Crystal & Symmetry & Functional & Remark & Result \\
\hline
cubic GaIrRhMg & F-43m, cubic & r²SCAN & - & electrons per atom (filled shells, Ga 4p) 2.4; band centre from the Fermi level (filled shells, Ga 4p) -3.84 eV \\
potassium lutetium double phosphate & P2$_{1}$/m, No. 11 & r2SCAN + SOC & - & r2SCAN gap with the coupling 5.82 eV \\
tetragonal Ga$_2$Co$_3$Nb & P4/mmm, tetragonal & r²SCAN & metallic, and in good metals electrons carry most of the heat & bulk over shear modulus 1.93; longitudinal sound speed 5.50 km/s; transverse sound speed 3.05 km/s; mean sound speed 3.39 km/s; Debye temperature 433 K; minimum lattice thermal conductivity 1.2 W/(m K) \\
Cs2Sc2Sb2O7 & P-3m1 & r²SCAN & - & volume 22.7 Å³/atom \\